| Formula | Symmetry | Theory | Result | observed |
|---|---|---|---|---|
| hexagonal Gd3WO6(BO3) | No. 173 | HSE06, on the structure from r2SCAN | high-frequency dielectric constant (HSE06) 3.99 | - |
| orthorhombic Zn3Zr2O7 | No. 36 | r2SCAN+rVV10 | atomic volume 11.4 Å³/atom | - |
| MgTiN2 | R-3m | r2SCAN+rVV10 | atomic volume 9.7 Å³/atom | - |
| Hf2CS MAX phase | - | DFT-r2SCAN | hyperbolic bandwidth 0.00 eV; chroma C* 7; CIE 1976 lightness (L*) 74; a* value 4; b* (yellowness/blueness) 6; smallest eigenvalue of the plasma frequency tensor 2.62 eV | - |
| orthorhombic LuMnSi | No. 62 | DFT-r2SCAN | hyperbolic bandwidth 0.00 eV; chroma C* 3; CIE 1976 lightness (L*) 73; a* value -1; b* (yellowness/blueness) -3; smallest eigenvalue of the plasma frequency tensor 1.89 eV | - |
| tetragonal LaMn4Al8 | No. 139 | DFT-r2SCAN | modulus of rigidity 73 GPa; Young's modulus 172 GPa | - |
| cubic strontium stannate | No. 221 | G0W0 with spin-orbit coupling | theoretical energy band gap 3.81 eV | SrSnO3 (Pnma): band gap = 3.93 eV |
| tetragonal Ba4SnS5 | No. 79 | r2SCAN+rVV10 | heat of formation -2.04 eV per atom | - |